Computed values

| formula | symmetry | system | theory | remark | result | experiment |
|---|---|---|---|---|---|---|
| KBa4GeSe4 | P-42m | - | r2SCAN meta-GGA | - | density 4.47 g/cm³; energy above competing phases 47 meV/atom; cohesive energy 4.22 eV/atom | - |
| LuBa2Si2O6F3 | P4/mmm | - | HSE06 hybrid DFT | - | calculated band gap 5.78 eV | - |
| Bi2Sb2F15 | P1 | - | HSE06 hybrid DFT | - | magnetic moment 0.00 μB/atom | - |
| NbVAl2Si2 | C2 | - | r2SCAN meta-GGA | - | formation energy -0.37 eV/atom | - |
| KNaMgSnSe4 | P-42c | - | r²SCAN+rVV10 | - | calculated band gap 2.33 eV | - |
| NASICON-type MgTi4P6O24 | - | - | r²SCAN+U, scaled to measurement | - | energy of Mn²⁺'s emission from r2SCAN+U 2.03 eV | - |
| Cu2GeSe2S | Imm2 | - | r2SCAN meta-GGA | - | volume 20.4 Å³/atom | - |
| (010) Cd4Hg6AgGdTe4Se8 surface | P1 | - | r²SCAN+rVV10 | - | surface energy 0.29 J/m2 | - |
| GaMg2AgCaTe5 | C222_1 | hafnium on the gallium site (Hf_Ga) | the study of a defect in HSE06 (with r²SCAN+rVV10's lattice and size correction) | - | Hf's donor level below the conduction-band bottom, by HSE06 0.26 eV; defect's acceptor level by HSE06, above the valence-band top 1.88 eV; defect's deepest level by HSE06, from the nearer band edge 0.26 eV | - |
| Fe6Au2Si | I4/mmm | - | r2SCAN meta-GGA | - | calculated band gap 0.00 eV | - |
| Ge2AsTe3Cl | R-3m | - | r²SCAN+D4 | - | calculated band gap 0.60 eV | - |
| (111) TaOs2Si surface | Fm-3m | - | r2SCAN meta-GGA | perhaps lowered by a distortion | surface energy 1.26 J/m2 | - |
| TiCs2GeO5 | R3 | - | r2SCAN meta-GGA | - | volume 22.8 Å³/atom | - |
| (001) TlPd5 surface | Pmm2 | - | r2SCAN meta-GGA | on the Pd5Tl side of (001), next to Pd | barrier to splitting gaseous H2O in r2SCAN 0.28 eV; barrier to splitting adsorbed H2O in r2SCAN 0.72 eV; transition-state energy for splitting H2O in r2SCAN 0.28 eV; energy of H2O's fragments side by side in r2SCAN -0.37 eV | - |
| Sr3SiO | Pnma | - | r²SCAN+rVV10 | - | bulk modulus 52 GPa | - |
| CdP6ON10 | C2/m | - | r²SCAN+rVV10 | - | bulk modulus 178 GPa | - |
| Ga2Hf6Lu4N5 | C2/m | - | DFT (PBEsol) | - | formation energy -1.32 eV/atom | - |
| V2CP2 | P6_3/mmc | - | DFT (PBEsol) | - | bulk modulus 199 GPa | - |
| Th2GeTe | R-3m | (0001) surface | r2SCAN meta-GGA | - | work function 4.23 eV | - |
| TiAg2S3 | P3 | - | r²SCAN+rVV10 | - | volume 19.6 Å³/atom | - |
| (112) NpDy3O8 surface | I4/mmm | - | r2SCAN meta-GGA | - | surface energy 0.80 J/m2 | - |
| alpha-PbO2-type GeO2 | - | - | r2SCAN meta-GGA | - | density 6.35 g/cm³; energy above competing phases 36 meV/atom; cohesive energy 4.97 eV/atom | GeO2 (amorphous): density 3.64 g/cm³; GeO2 (phase not stated): cohesive energy 340.9 kcal/mol (atomization energy per formula unit) |
| TiB3O6 | C2/c | - | r2SCAN meta-GGA | - | density 3.33 g/cm³; energy above competing phases 199 meV/atom; cohesive energy 6.55 eV/atom | - |
| VTi4MgC4N2 | P-3m1 | - | r2SCAN meta-GGA | - | magnetic moment 0.01 μB/atom | - |